Calculated properties

When the reaction Cl* + H* → HCl (ligand's removal by adsorbed hydrogen; following HCl → Cl* + H*) on clean (111) surface of Cu (cell cross-section 0.88 nm² parallel to the surface) is calculated with r2SCAN+rVV10, the transition-state Bader charge of the reacting Cl atom is -0.42 e and the transition-state Bader charge of the reacting H atom is 0.10 e.